Relaxed structures from a DFT study of these cases:
- an N dangling bond (backed by two Si) with added F near the interface of Si3N4 on the polar faces of GaN
- an N dangling bond (backed by two Si) near the interface of Si3N4 on the polar faces of GaN

They can include metastable forms and reference structures, such as a clean host or a free molecule. Learned potentials proposed many of the starting structures, and made any amorphous part.

A periodic cell (Ga75H20N146Si50, charge +2, net moment 1 μB), relaxed in r2SCAN:
291
Lattice="11.4786 0 0 -0.4415 11.4701 0 -0.2932 -0.2245 23.9293" pbc="T T T"
N 10.139 1.266 0.45
N 0.004 6.64 0.521
N 9.157 4.429 0.682
N 10.515 9.649 0.748
N 1.67 0.44 0.832
N 3.815 2.722 0.842
N 0.741 3.581 0.833
N 6.103 4.987 0.755
N 3.033 5.781 0.847
N 2.139 8.864 0.832
N 4.277 11.099 0.795
N 6.966 1.98 0.88
N 8.279 7.362 0.893
N 5.235 8.083 0.891
N 7.406 10.381 0.964
Ga 8.742 2.505 1.248
Ga 10.121 7.849 1.335
Ga 9.218 11.002 1.297
Ga 6.515 0.254 1.444
Ga 0.383 1.689 1.359
Ga 5.647 3.195 1.434
Ga 10.93 4.881 1.424
Ga 4.72 6.266 1.423
Ga 1.762 7.034 1.364
Ga 0.825 10.195 1.403
Ga 3.342 0.919 1.483
Ga 2.555 4.099 1.474
Ga 7.815 5.559 1.476
Ga 3.885 9.335 1.506
Ga 6.967 8.602 1.566
N 0.343 1.746 3.333
N 8.779 2.511 3.262
N 10.948 4.839 3.337
N 1.674 7.093 3.345
N 10.085 7.854 3.288
N 9.201 10.942 3.273
N 6.522 0.191 3.387
N 3.457 0.953 3.416
N 5.634 3.266 3.379
N 2.553 4.008 3.409
N 7.854 5.554 3.383
N 4.795 6.319 3.384
N 3.892 9.366 3.415
N 0.798 10.13 3.363
N 6.987 8.611 3.456
Ga 1.662 0.456 4.002
Ga 10.077 1.24 3.986
Ga 6.998 1.997 3.959
Ga 3.879 2.741 4.043
Ga 0.785 3.514 4.003
Ga 9.194 4.271 3.987
Ga 6.082 5.037 4.034
Ga 3.004 5.811 3.993
Ga -0.07 6.608 4.014
Ga 8.338 7.337 4.021
Ga 2.103 8.864 4.028
Ga 10.511 9.653 3.971
Ga 7.446 10.426 4.006
Ga 5.211 8.084 4.065
Ga 4.33 11.159 4.061
N 10.082 1.224 5.948
N 6.996 1.986 5.927
N 9.203 4.275 5.933
N 10.516 9.648 5.928
N 1.676 0.459 5.966
N 3.89 2.744 5.987
N 0.797 3.512 5.956
N 6.103 5.034 5.969
N 3.01 5.806 5.953
N -0.079 6.586 5.958
N 8.333 7.345 5.955
N 5.216 8.095 5.993
N 2.118 8.876 5.972
N 7.444 10.413 5.953
N 4.333 11.16 5.999
Ga 6.551 0.208 6.6
Ga 3.436 0.964 6.627
Ga 0.367 1.733 6.626
Ga 8.753 2.491 6.585
Ga 5.664 3.242 6.597
Ga 2.564 4.025 6.606
Ga 10.968 4.791 6.592
Ga 7.874 5.554 6.567
Ga 4.772 6.301 6.607
Ga 1.7 7.086 6.597
Ga 10.092 7.88 6.601
Ga 6.994 8.625 6.579
Ga 3.885 9.371 6.615
Ga 0.796 10.151 6.622
Ga 9.206 10.913 6.608
N 8.754 2.495 8.538
N 10.986 4.79 8.545
N 7.875 5.565 8.504
N 1.712 7.085 8.54
N 6.993 8.625 8.522
N 6.543 0.191 8.561
N 3.442 0.963 8.583
N 0.384 1.727 8.6
N 5.663 3.234 8.55
N 2.573 4.016 8.566
N 4.783 6.287 8.555
N 10.103 7.903 8.55
N 3.889 9.355 8.555
N 0.812 10.148 8.594
N 9.21 10.909 8.568
Ga 9.199 4.298 9.127
Ga -0.061 6.601 9.138
Ga 8.33 7.353 9.123
Ga 5.232 8.081 9.142
Ga 10.082 1.226 9.195
Ga 6.992 1.973 9.187
Ga 3.894 2.746 9.214
Ga 0.827 3.512 9.239
Ga 6.126 5.015 9.157
Ga 3.009 5.798 9.2
Ga 2.13 8.857 9.218
Ga 7.441 10.395 9.185
Ga 4.317 11.139 9.178
Ga 1.702 0.442 9.285
Ga 10.54 9.678 9.278
N 8.344 7.374 11.042
N 10.066 1.241 11.138
N 9.197 4.337 11.055
N 6.144 4.98 11.116
N -0.06 6.634 11.061
N 5.249 8.042 11.084
N 4.283 11.088 11.121
N 6.996 1.95 11.159
N 3.9 2.748 11.181
N 0.832 3.526 11.247
N 3.01 5.795 11.159
N 2.148 8.825 11.179
N 7.435 10.389 11.155
N 1.721 0.426 11.277
N 10.555 9.737 11.316
Ga 10.959 4.865 11.645
Ga 6.485 0.144 11.717
Ga 8.775 2.56 11.696
Ga 7.875 5.621 11.716
Ga 4.805 6.248 11.703
Ga 10.09 7.896 11.73
Ga 7.002 8.587 11.704
Ga 3.932 9.276 11.744
Ga 5.678 3.209 11.761
Ga 1.675 7.047 11.807
Ga 3.497 0.952 11.867
Ga 0.35 1.709 11.856
Ga 2.613 4.04 11.898
Ga 9.132 10.995 11.859
Ga 0.926 10.096 11.994
H 0.201 1.544 13.398
H 3.809 1.115 13.454
N 6.13 -0.034 13.557
N 8.93 2.948 13.554
N 10.788 5.194 13.582
N 8.077 5.779 13.644
N 5.021 6.096 13.613
N 10.002 7.816 13.637
N 6.988 8.292 13.606
N 1.421 7.087 13.744
N 3.009 4.253 13.824
N 4.063 8.664 13.752
N 9.042 -0.018 13.937
N 5.614 3.116 13.878
H -0.016 4.531 13.988
N 1.571 9.778 13.952
H 6.598 3.347 14.068
Si 9.146 4.568 14.081
H 4.262 9.607 14.124
Si 8.404 7.422 14.157
Si 5.503 7.616 14.2
Si -0.215 6.824 14.256
H 0.479 2.681 14.435
Si 4.64 4.629 14.374
Si 2.393 8.313 14.483
H 9.351 10.96 14.475
Si 5.633 1.299 14.571
Si 6.986 11.149 14.631
Si 8.851 1.7 14.705
N 0.578 3.409 15.151
Si 0.913 10.583 15.234
N 7.278 1.35 15.297
Si 2.186 3.921 15.3
N 1.558 0.795 15.468
N 10.69 10.65 15.66
N 9.217 4.329 15.752
N 4.683 0.45 15.916
N 10.125 1.84 15.889
N 3.382 2.752 15.856
N 5.699 7.648 15.917
N 8.474 7.867 15.875
N -0.363 6.787 16.01
N 6.614 10.18 15.974
N 4.777 4.814 16.103
Si -0.069 0.813 16.246
Si 3.049 1.158 16.25
Si 10.63 3.463 16.164
N 2.808 8.026 16.184
H 9.085 5.137 16.346
N 2 5.261 16.414
Si 7.038 8.586 16.463
Si 9.83 7.587 16.887
Si 4.378 7.928 16.905
N 1.302 10.027 16.884
Si 4.606 3.321 16.988
Si 5.29 10.849 16.96
H 6.476 2.011 17.081
Si 0.53 5.759 17.145
Si 3.505 5.381 17.208
Si -0.349 10.211 17.279
N 4.249 9.568 17.541
N -0.372 4.216 17.601
Si 2.514 9.173 17.605
N 5.736 2.306 17.726
H 6.832 5.991 17.734
N 2.6 1.344 17.895
N 10.33 8.919 17.929
N -0.084 0.339 17.976
N 9.409 6.428 18.072
N 4.106 6.689 18.118
H 1.937 0.659 18.237
N 3.551 3.981 18.193
N 7.047 8.769 18.198
N 6.864 0.049 18.311
H 8.754 2.135 18.619
N 0.624 6.755 18.582
Si 7.925 5.936 18.712
Si 2.721 2.704 18.916
Si 7.489 10.326 18.934
Si 10.074 3.884 19.022
N 9.666 2.213 19.06
Si 5.891 1.257 19.204
N 8.363 4.405 19.316
Si 10.585 6.493 19.347
Si 10.418 0.725 19.388
N 2.112 8.869 19.364
N 9.067 10.707 19.444
Si 10.135 9.31 19.628
Si 6.466 8.082 19.717
Si 4.262 6.233 19.831
Si 1.603 7.275 19.947
N 3.95 2.203 20.008
N 1.4 3.04 19.98
N 4.526 11.264 20.003
N 10.94 4.964 20.064
N 5.419 4.881 20.166
N 7.447 6.784 20.172
N 2.566 5.865 20.274
N 9.895 7.768 20.273
N 4.871 7.944 20.313
N 6.43 2.46 20.39
Si 7.135 4.02 20.437
N 2.144 0.322 20.499
N 7.074 9.504 20.52
Si 1.142 4.654 20.614
N -0.064 9.896 20.647
Si 1.655 10.074 20.604
Si 3.782 0.703 20.783
Si 4.921 3.334 20.758
Si 4.522 9.62 20.897
N 11.002 0.993 21.095
Si 1.137 1.611 21.055
H -0.431 10.746 21.112
Si 8.659 7.302 21.312
N 0.688 7.374 21.543
H 0.162 8.247 21.513
N 7.968 8.944 21.771
N 3.002 9.822 21.782
Si 7.087 10.499 21.987
N 8.379 0.403 22.123
N 7.342 4.328 22.169
N 0.755 4.847 22.314
N 9.493 6.089 22.336
N 4.485 3.623 22.393
N 5.421 10.167 22.354
N 4.034 0.945 22.461
Si 9.735 1.303 22.48
N 1.657 2.316 22.543
N 10.104 3.076 22.514
H 5.447 6.119 22.553
Si -0.173 6.259 22.64
Si 8.938 4.404 22.846
Si 5.752 4.724 22.937
Si 0.355 3.371 23.044
Si 3.958 10.854 22.998
Si 3.39 2.413 23.057
H 1.908 8.646 23.74
H 10.276 9.463 23.657
H 7.917 7.131 23.808
H 4.969 7.897 23.8
H 6.931 9.978 23.914

A periodic cell (Ga75H20N146Si50, charge +3), relaxed in r2SCAN:
291
Lattice="11.4786 0 0 -0.4415 11.4701 0 -0.2932 -0.2245 23.9293" pbc="T T T"
N 10.137 1.265 0.449
N 0.002 6.641 0.52
N 9.155 4.428 0.681
N 6.099 4.988 0.749
N 10.513 9.651 0.742
N 3.815 2.723 0.841
N 0.736 3.582 0.835
N 2.138 8.866 0.826
N 4.274 11.1 0.795
N 1.665 0.45 0.88
N 6.963 1.98 0.866
N 3.026 5.782 0.891
N 8.275 7.363 0.888
N 5.233 8.085 0.886
N 7.403 10.382 0.963
Ga 8.733 2.506 1.249
Ga 10.113 7.85 1.333
Ga 9.214 11.002 1.296
Ga 6.519 0.258 1.445
Ga 0.36 1.705 1.369
Ga 5.653 3.195 1.432
Ga 10.923 4.884 1.425
Ga 4.737 6.271 1.423
Ga 1.743 7.047 1.372
Ga 0.816 10.182 1.402
Ga 3.361 0.923 1.49
Ga 2.546 4.078 1.479
Ga 7.815 5.56 1.473
Ga 3.885 9.337 1.506
Ga 6.967 8.605 1.565
N 0.341 1.749 3.336
N 8.778 2.512 3.261
N 10.947 4.841 3.337
N 1.673 7.096 3.343
N 10.084 7.856 3.284
N 9.2 10.943 3.27
N 6.521 0.194 3.387
N 3.455 0.955 3.418
N 5.633 3.267 3.378
N 2.551 4.012 3.409
N 7.852 5.556 3.379
N 4.791 6.321 3.379
N 3.891 9.369 3.413
N 0.797 10.134 3.357
N 6.985 8.612 3.453
Ga 1.661 0.459 4.008
Ga 10.071 1.24 3.989
Ga 6.999 1.998 3.962
Ga 3.882 2.744 4.045
Ga 0.781 3.518 4.008
Ga 9.191 4.272 3.988
Ga 6.083 5.038 4.033
Ga 3.003 5.815 3.999
Ga -0.075 6.61 4.016
Ga 8.337 7.339 4.02
Ga 2.104 8.868 4.029
Ga 10.507 9.654 3.971
Ga 7.445 10.427 4.007
Ga 5.211 8.088 4.065
Ga 4.333 11.159 4.063
N 10.082 1.226 5.947
N 6.996 1.989 5.927
N 9.203 4.278 5.932
N 10.517 9.651 5.925
N 1.676 0.461 5.967
N 3.889 2.747 5.986
N 0.798 3.514 5.956
N 6.102 5.037 5.965
N 3.01 5.81 5.952
N -0.078 6.588 5.956
N 8.334 7.348 5.952
N 5.216 8.098 5.99
N 2.118 8.879 5.97
N 7.444 10.416 5.951
N 4.333 11.164 5.998
Ga 6.552 0.21 6.601
Ga 3.436 0.967 6.629
Ga 0.367 1.735 6.629
Ga 8.753 2.495 6.586
Ga 5.666 3.245 6.598
Ga 2.564 4.029 6.609
Ga 10.967 4.794 6.593
Ga 7.875 5.557 6.567
Ga 4.773 6.304 6.608
Ga 1.699 7.089 6.598
Ga 10.092 7.883 6.601
Ga 6.995 8.627 6.578
Ga 3.885 9.374 6.615
Ga 0.796 10.154 6.625
Ga 9.206 10.915 6.608
N 8.756 2.498 8.538
N 5.664 3.237 8.549
N 10.989 4.792 8.544
N 7.876 5.568 8.502
N 1.714 7.088 8.538
N 10.105 7.906 8.549
N 6.994 8.628 8.519
N 6.545 0.194 8.56
N 3.443 0.968 8.584
N 0.386 1.73 8.601
N 2.575 4.02 8.566
N 4.785 6.291 8.553
N 3.89 9.359 8.554
N 0.813 10.152 8.595
N 9.212 10.912 8.566
Ga 9.201 4.301 9.126
Ga -0.059 6.604 9.137
Ga 8.331 7.357 9.121
Ga 5.234 8.085 9.141
Ga 10.083 1.229 9.195
Ga 6.993 1.976 9.186
Ga 3.896 2.751 9.216
Ga 0.829 3.516 9.241
Ga 6.127 5.019 9.155
Ga 3.012 5.802 9.199
Ga 2.131 8.86 9.217
Ga 7.443 10.398 9.183
Ga 4.319 11.142 9.177
Ga 1.704 0.446 9.286
Ga 10.541 9.681 9.278
N 8.347 7.378 11.041
N 10.07 1.245 11.139
N 9.199 4.34 11.054
N 6.148 4.983 11.113
N -0.058 6.637 11.061
N 5.252 8.045 11.084
N 4.284 11.092 11.12
N 6.998 1.952 11.158
N 3.902 2.754 11.184
N 0.836 3.53 11.248
N 3.015 5.8 11.156
N 2.15 8.829 11.178
N 7.438 10.391 11.153
N 1.726 0.432 11.281
N 10.557 9.741 11.317
Ga 10.961 4.867 11.642
Ga 6.488 0.145 11.713
Ga 8.777 2.562 11.694
Ga 7.878 5.624 11.708
Ga 4.81 6.251 11.699
Ga 10.093 7.899 11.725
Ga 7.005 8.591 11.702
Ga 3.935 9.279 11.74
Ga 5.682 3.212 11.761
Ga 1.678 7.05 11.801
Ga 3.503 0.959 11.864
Ga 0.352 1.713 11.857
Ga 2.615 4.048 11.906
Ga 9.133 11 11.858
Ga 0.928 10.101 11.988
H 0.203 1.54 13.4
H 3.845 1.126 13.46
N 6.128 -0.043 13.553
N 8.928 2.951 13.553
N 10.791 5.196 13.581
N 8.083 5.786 13.64
N 5.04 6.093 13.611
N 10.002 7.81 13.635
N 6.99 8.298 13.607
N 1.421 7.095 13.741
N 3.007 4.273 13.822
N 4.065 8.662 13.752
N 9.04 -0.017 13.936
N 5.614 3.117 13.873
H -0.015 4.529 13.986
N 1.57 9.777 13.952
H 6.597 3.344 14.071
Si 9.15 4.567 14.082
H 4.267 9.605 14.122
Si 8.402 7.43 14.161
Si 5.507 7.618 14.2
Si -0.212 6.821 14.259
H 0.479 2.678 14.434
Si 4.637 4.626 14.37
Si 2.397 8.315 14.478
H 9.349 10.961 14.473
Si 5.617 1.297 14.555
Si 6.983 11.149 14.629
Si 8.846 1.701 14.702
N 0.58 3.406 15.15
Si 0.908 10.578 15.237
N 7.268 1.349 15.287
Si 2.19 3.92 15.29
N 1.555 0.789 15.472
N 10.686 10.645 15.66
N 9.22 4.332 15.753
N 4.682 0.445 15.916
N 10.12 1.839 15.889
N 3.382 2.745 15.855
N 5.702 7.646 15.917
N 8.476 7.869 15.877
N -0.359 6.786 16.011
N 6.614 10.179 15.974
N 4.776 4.809 16.102
Si -0.076 0.809 16.245
Si 10.631 3.461 16.164
N 2.812 8.024 16.183
Si 3.047 1.154 16.25
H 9.087 5.138 16.348
N 2.002 5.259 16.415
Si 7.039 8.586 16.464
Si 9.833 7.584 16.889
Si 4.381 7.92 16.907
N 1.298 10.019 16.885
Si 4.6 3.317 16.983
Si 5.293 10.851 16.959
H 6.471 2.003 17.08
Si 0.531 5.755 17.147
Si 3.506 5.375 17.21
Si -0.353 10.207 17.28
N 4.243 9.567 17.533
N -0.37 4.212 17.603
Si 2.509 9.169 17.611
N 5.723 2.288 17.721
H 6.835 5.988 17.732
N 2.593 1.337 17.896
N 10.329 8.915 17.933
N -0.085 0.336 17.977
N 9.413 6.424 18.073
N 4.106 6.686 18.119
H 1.902 0.671 18.221
N 3.553 3.978 18.197
N 7.042 8.767 18.199
N 6.858 0.045 18.313
H 8.753 2.133 18.623
N 0.627 6.751 18.585
Si 7.929 5.933 18.712
Si 2.727 2.698 18.916
Si 7.486 10.323 18.935
Si 10.076 3.88 19.024
N 9.666 2.21 19.063
Si 5.88 1.251 19.207
N 8.368 4.404 19.318
Si 10.589 6.489 19.349
Si 10.415 0.72 19.388
N 2.114 8.865 19.367
N 9.065 10.704 19.445
Si 10.133 9.306 19.63
Si 6.466 8.077 19.718
Si 4.264 6.228 19.832
Si 1.606 7.27 19.949
N 3.968 2.185 19.994
N 1.417 3.035 19.995
N 4.524 11.247 20.007
N 10.95 4.959 20.067
N 5.422 4.876 20.167
N 7.449 6.78 20.172
N 2.569 5.861 20.279
N 9.897 7.763 20.276
N 4.871 7.937 20.315
N 6.433 2.458 20.385
Si 7.137 4.02 20.436
N 2.144 0.316 20.501
N 7.074 9.499 20.521
Si 1.152 4.652 20.617
N -0.065 9.892 20.65
Si 1.654 10.068 20.607
Si 3.782 0.692 20.783
Si 4.922 3.329 20.753
Si 4.52 9.609 20.902
N 11 0.99 21.096
Si 1.135 1.603 21.057
H -0.432 10.741 21.113
Si 8.659 7.297 21.312
N 0.691 7.369 21.546
H 0.163 8.242 21.515
N 7.969 8.94 21.772
N 3 9.816 21.788
Si 7.087 10.493 21.989
N 8.377 0.4 22.123
N 7.34 4.325 22.169
N 0.764 4.842 22.32
N 9.495 6.082 22.335
N 4.478 3.62 22.388
N 5.421 10.16 22.358
N 4.032 0.94 22.46
Si 9.733 1.301 22.477
N 10.104 3.074 22.514
H 5.439 6.117 22.549
N 1.649 2.299 22.556
Si -0.174 6.255 22.639
Si 8.936 4.402 22.846
Si 5.751 4.722 22.93
Si 0.348 3.365 23.044
Si 3.96 10.849 22.998
Si 3.391 2.407 23.055
H 1.908 8.645 23.734
H 10.268 9.462 23.651
H 7.911 7.134 23.804
H 4.97 7.903 23.795
H 6.923 9.981 23.913

A periodic cell (Ga75H20N146Si50, charge -1), relaxed in HSE06:
291
Lattice="11.4786 0 0 -0.4415 11.4701 0 -0.2932 -0.2245 23.9293" pbc="T T T"
H 7.242 10.403 0.039
N 10.149 1.257 0.514
N 0.021 6.63 0.532
N 9.175 4.402 0.686
N 3.828 2.721 0.836
N 0.758 3.567 0.829
N 6.121 4.99 0.758
N 2.155 8.867 0.841
N 10.523 9.648 0.791
N 4.296 11.097 0.784
N 1.675 0.443 0.883
N 6.975 1.988 0.887
N 3.047 5.785 0.893
N 8.296 7.365 0.925
N 5.255 8.089 0.9
N 7.403 10.42 1.034
Ga 8.736 2.493 1.25
Ga 10.12 7.848 1.336
Ga 9.215 10.998 1.312
Ga 0.384 1.69 1.375
Ga 5.672 3.192 1.421
Ga 10.942 4.872 1.403
Ga 7.841 5.569 1.442
Ga 4.749 6.272 1.408
Ga 1.767 7.037 1.359
Ga 0.824 10.191 1.394
Ga 6.518 0.285 1.46
Ga 3.37 0.909 1.453
Ga 2.567 4.086 1.455
Ga 6.994 8.629 1.549
Ga 3.909 9.348 1.494
N 8.791 2.513 3.292
N 10.96 4.838 3.334
N 10.1 7.852 3.31
N 9.212 10.941 3.313
N 6.522 0.199 3.422
N 3.47 0.955 3.412
N 0.35 1.75 3.358
N 5.636 3.277 3.387
N 2.56 4.007 3.407
N 7.868 5.556 3.374
N 4.809 6.326 3.386
N 1.682 7.096 3.353
N 3.9 9.371 3.418
N 0.806 10.127 3.372
N 6.995 8.62 3.463
Ga 7.004 2.006 3.946
Ga 1.675 0.457 3.983
Ga 10.082 1.242 3.995
Ga 3.889 2.742 4.031
Ga 0.794 3.518 3.998
Ga 9.203 4.274 3.977
Ga 6.097 5.041 4.019
Ga 3.018 5.812 3.969
Ga -0.062 6.606 4.009
Ga 8.344 7.341 4.006
Ga 2.113 8.866 4.02
Ga 10.519 9.652 3.975
Ga 7.45 10.433 4.007
Ga 5.224 8.092 4.053
Ga 4.336 11.164 4.06
N 7 1.992 5.933
N 9.21 4.282 5.937
N 3.017 5.809 5.944
N 10.523 9.649 5.941
N 1.683 0.459 5.965
N 10.088 1.226 5.966
N 3.894 2.746 5.985
N 0.803 3.516 5.959
N 6.111 5.039 5.966
N -0.072 6.585 5.962
N 8.338 7.348 5.956
N 5.222 8.1 5.993
N 2.125 8.877 5.973
N 7.449 10.416 5.966
N 4.336 11.162 6.007
Ga 6.555 0.213 6.595
Ga 3.44 0.968 6.622
Ga 0.375 1.735 6.62
Ga 8.756 2.497 6.58
Ga 5.668 3.248 6.587
Ga 2.571 4.029 6.597
Ga 10.973 4.793 6.589
Ga 7.88 5.558 6.562
Ga 4.778 6.304 6.596
Ga 1.707 7.087 6.589
Ga 10.097 7.88 6.598
Ga 7 8.628 6.574
Ga 3.89 9.373 6.612
Ga 0.803 10.153 6.617
Ga 9.211 10.913 6.609
N 8.756 2.499 8.539
N 5.664 3.239 8.544
N 10.989 4.792 8.545
N 7.877 5.567 8.503
N 4.785 6.289 8.547
N 1.714 7.088 8.535
N 6.994 8.627 8.523
N 6.546 0.195 8.562
N 3.444 0.966 8.58
N 0.387 1.729 8.597
N 2.575 4.021 8.559
N 10.106 7.904 8.552
N 3.89 9.356 8.554
N 0.813 10.147 8.592
N 9.212 10.909 8.574
Ga 9.202 4.301 9.127
Ga -0.056 6.601 9.137
Ga 8.332 7.354 9.121
Ga 5.232 8.082 9.14
Ga 10.084 1.229 9.191
Ga 6.99 1.98 9.185
Ga 3.895 2.751 9.214
Ga 0.832 3.515 9.238
Ga 6.126 5.018 9.156
Ga 3.011 5.801 9.199
Ga 2.131 8.859 9.22
Ga 7.44 10.398 9.188
Ga 4.318 11.141 9.177
Ga 1.703 0.441 9.279
Ga 10.543 9.678 9.284
N 8.345 7.373 11.037
N 10.063 1.241 11.132
N 9.199 4.338 11.052
N 6.143 4.981 11.109
N 3.007 5.802 11.145
N -0.059 6.632 11.058
N 5.247 8.043 11.078
N 4.281 11.088 11.114
N 6.993 1.96 11.154
N 3.896 2.754 11.17
N 0.831 3.527 11.236
N 2.147 8.83 11.178
N 7.429 10.391 11.16
N 1.716 0.422 11.258
N 10.553 9.739 11.319
Ga 6.477 0.156 11.719
Ga 8.774 2.562 11.695
Ga 10.962 4.865 11.652
Ga 7.873 5.619 11.718
Ga 4.8 6.247 11.709
Ga 10.091 7.892 11.735
Ga 7 8.582 11.706
Ga 0.353 1.709 11.843
Ga 5.666 3.213 11.774
Ga 1.675 7.05 11.817
Ga 3.932 9.276 11.75
Ga 3.488 0.958 11.86
Ga 2.608 4.051 11.924
Ga 9.128 10.999 11.866
Ga 0.931 10.101 12.009
H 3.726 1.101 13.439
H 0.215 1.514 13.385
N 8.949 2.944 13.546
N 6.117 0.011 13.554
N 10.802 5.189 13.584
N 8.091 5.765 13.633
N 5.023 6.088 13.603
N 9.997 7.804 13.63
N 6.987 8.266 13.593
N 1.401 7.123 13.738
N 4.062 8.667 13.741
N 2.958 4.273 13.799
N 9.034 -0.01 13.936
N 5.584 3.12 13.871
H -0.011 4.525 14.007
N 1.571 9.803 13.956
H 6.555 3.374 14.085
Si 9.162 4.563 14.078
H 4.267 9.598 14.13
Si 8.403 7.406 14.156
Si 5.5 7.597 14.198
Si -0.216 6.825 14.266
Si 4.56 4.636 14.361
H 0.473 2.645 14.464
Si 2.386 8.327 14.484
H 9.333 10.968 14.487
Si 5.625 1.331 14.597
Si 6.97 11.172 14.627
Si 8.854 1.709 14.711
N 0.569 3.394 15.15
N 7.277 1.368 15.289
Si 2.189 3.906 15.274
Si 0.907 10.586 15.255
N 1.536 0.793 15.501
N 9.219 4.312 15.742
N 10.685 10.636 15.673
N 3.381 2.734 15.839
N 4.672 0.459 15.902
N 10.123 1.828 15.893
N 5.7 7.642 15.905
N 8.473 7.848 15.859
N 6.596 10.166 15.928
N -0.384 6.773 16.01
N 4.712 4.822 16.087
Si 10.63 3.45 16.169
N 2.813 8.029 16.168
Si -0.084 0.791 16.282
Si 3.034 1.172 16.275
H 9.062 5.096 16.359
N 1.959 5.246 16.405
Si 7.044 8.581 16.45
Si 9.815 7.571 16.9
Si 4.384 7.921 16.904
N 1.296 10.013 16.888
Si 5.285 10.859 16.929
Si 4.546 3.329 16.982
H 6.429 2.038 17.075
Si 3.455 5.384 17.208
Si 0.498 5.74 17.157
Si -0.356 10.188 17.299
N 4.248 9.57 17.515
N 11.08 4.204 17.606
Si 2.517 9.153 17.601
N 5.694 2.34 17.717
H 6.833 6.016 17.799
N 2.6 1.352 17.916
N 10.32 8.895 17.934
N -0.124 0.308 17.992
N 9.411 6.415 18.083
N 4.072 6.69 18.101
N 6.845 0.108 18.181
N 3.515 3.992 18.198
N 7.081 8.76 18.159
H 2.058 0.612 18.334
N 0.606 6.737 18.586
H 8.73 2.137 18.682
Si 7.934 5.969 18.775
Si 2.701 2.717 18.939
Si 7.372 10.352 18.899
Si 10.068 3.876 19.044
N 9.661 2.198 19.078
Si 5.9 1.266 19.167
N 8.365 4.411 19.331
N 2.112 8.835 19.328
Si 10.38 0.682 19.418
Si 10.569 6.504 19.381
N 8.995 10.665 19.449
Si 10.106 9.287 19.638
Si 6.516 8.114 19.735
Si 4.288 6.27 19.829
Si 1.606 7.255 19.934
N 4.997 -0.091 19.965
N 1.341 3.034 19.962
N 3.857 2.259 20.098
N 10.943 4.963 20.066
N 5.428 4.889 20.175
N 7.496 6.819 20.22
N 2.572 5.856 20.267
N 9.878 7.762 20.32
N 4.905 7.911 20.273
N 6.668 9.734 20.342
N 6.414 2.476 20.356
Si 7.12 4.04 20.437
N 2.155 0.312 20.485
Si 1.138 4.647 20.612
N -0.024 9.88 20.584
Si 1.722 10.057 20.572
Si 3.786 0.703 20.805
Si 4.912 3.344 20.757
Si 4.809 9.723 20.826
Si 1.14 1.594 21.032
N 11.017 0.953 21.087
H -0.384 10.709 21.079
N 0.689 7.341 21.537
Si 8.671 7.317 21.474
H 0.143 8.201 21.492
N 3.14 9.882 21.665
Si 7.311 10.078 21.964
N 8.583 0.043 22.213
N 7.36 4.299 22.173
N 0.772 4.805 22.319
N 9.551 5.977 22.345
N 4.514 3.619 22.409
N 8.107 8.605 22.366
N 5.527 10.105 22.421
N 4.07 0.926 22.479
Si 9.755 1.157 22.506
N 1.674 2.285 22.53
N 10.114 2.985 22.534
H 5.474 6.105 22.555
Si -0.175 6.207 22.631
Si 8.973 4.351 22.834
Si 5.782 4.712 22.933
Si 3.42 2.394 23.041
Si 0.357 3.319 23.029
Si 4.067 10.818 22.958
H 10.158 9.422 23.702
H 7.948 7.35 23.844
H 5.01 7.934 23.813
H 1.92 8.65 23.751
